amorphous gallium zinc oxide (Ga:Zn = 2:1) with self-trapped holes forming a peroxide defect of charge +2, in a few-Å radius around an O site at the VB edge, original nearest neighbors Ga 1.82 Å, Zn 1.90 Å, Zn 1.93 Å by DD-PBE0 (remark: a learned potential made the glass; not checked against measurements, and a related check on crystals missed; a single hole may be bound too weakly; one site in one model) => U_eff -0.96 eV
Q³ α-cristobalite SiO2(101) surface (4.9 SiOH nm⁻²), band of the antisymmetric Si-H stretch of SiH3 bonded to O (one mode per cell) at the reacting site after the step Hf-O-H* + SiH3(NiPr2) → Hf-O-SiH3* + HNiPr2 (earlier: HfCl4 binds at O-H and loses Cl as HCl, then H2O replaces the grafted group's Cl with OH, releasing HCl (three times)), supercell cross-section 1.6 nm² by DFT (PBEsol) (remark: not checked against measurements; the product may have lower forms) => out-of-plane IR intensity per cell 44 km/mol
amorphous InGaZnO4, Zn atom (bonded to 5 O; 3.87 Å from the defect) at an O vacancy (charge 0; the missing O was bonded to 2 In, 1 Ga and 1 Zn; nearest metals In at 2.0 Å, In at 2.1 Å, Ga at 2.4 Å, Zn at 2.4 Å and In at 3.2 Å) by LAK on r2SCAN geometries (remark: such values missed their lab check; a learned potential made the glass) => QCC C_Q for Zn-67 -9.5 MHz
amorphous InGaO_x (In/Ga = 1/2), O atom (bonded to 3 In and 1 Ga; 3.96 Å from the defect) at an O vacancy holding one H (charge -1; as H on metal; the missing O was bonded to 1 In and 3 Ga; nearest metals In at 2.0 Å, Ga at 2.1 Å, Ga at 2.2 Å, Ga at 2.4 Å and Ga at 3.2 Å) by LAK on r2SCAN geometries (remark: such values missed their lab check; a learned potential made the glass; metals trap two of the electrons, and in HSE06 such forms are almost never as stable as charge +1) => ¹⁷O C_Q 1.34 MHz